With r2SCAN+rVV10//rev-vdW-DF2, we obtain for SiHCH₃ adsorbed on Si-terminated MnP-type RhSi(011) (axes b < a < c) (remark: the same calculation in rev-vdW-DF2 missed its lab check) a ΔE_form with CH₄, SiH₄ and H₂ gases as the energy reference of -0.88 eV.
Calculations on the aqueous cleavage of the Si-Si bond of SiH(OH)-SiH2 in the ring SiH(OH)(SiH2)3 (a cluster model of amorphous silicon) by OH⁻ (3 further explicit waters, etchant at 1 mol/L, associative path) with B3LYP-D4/C-PCM (remark: this method missed its lab check) yield an increase in Gibbs energy at 25 °C across the pair of points setting the barrier in ωB97M-V of 63.0 kJ/mol.